Simulation summary

At the GGA-PBEsol level, the (110) facet of V$_{5}$Al$_{4}$ (space group No. 139) (18.4 Å film) shows a work function φ of 4.7 eV. At the AM05 level, the (100) facet of Ge$_{2}$Si$_{2}$C (space group No. 44) (5.4 Å film) (remark: doubtful: the cells may differ in a second way, such as a distortion that only some of them made, so their differences needn't come from the stated change) shows a work function φ of 4.5 eV. According to r2SCAN+SOC, the (311) surface of L12 AuCu3 (space group Pm-3m) (6.7 Å film) has a work function φ of 4.6 eV. According to GGA-PBEsol, the (100) facet of MgLaSn (space group No. 139) (9.1 Å film) has a work function φ of 3.4 eV. According to GGA-PBEsol, the (100) facet of SrZnSb$_{2}$ (space group No. 139) (8.7 Å film) (remark: doubtful) has a work function φ of 3.8 eV. At the HSE06 hybrid DFT level, the (110) facet of Fe$_{3}$Pd$_{5}$ (space group No. 123) (7.6 Å film) shows a work function φ of 4.5 eV. According to EV93, bismuth replacing selenium (site 4 of 5) in a sheet of Ga$_{6}$Se$_{5}$S (1 in 15) (remark: doubtful) has a work function φ of 5.2 eV. According to r2SCAN meta-GGA, the (100) facet of TiIrO$_{4}$ (space group No. 31) (9.2 Å film) has a work function φ of 5.4 eV. According to GGA-PBEsol, the (010) facet of LaRuSi$_{2}$ (space group No. 11) (10.2 Å film) has a work function φ of 3.7 eV. According to r2SCAN meta-GGA, the (11-20) facet of CoPt$_{2}$Cu$_{2}$ (space group No. 160) (8.0 Å film) has a work function φ of 4.7 eV. At the BLYP level, a (100) film of Pt4NiCu5 (about 13 Å thick (on the ordered crystal's own axes), with Ag for the outermost Cu) shows a work function φ of 4.2 eV. At the r2SCAN meta-GGA level, the (010) facet of Rh$_{6}$Zn$_{5}$B (space group No. 71) (8.9 Å film) shows a work function φ of 4.3 eV.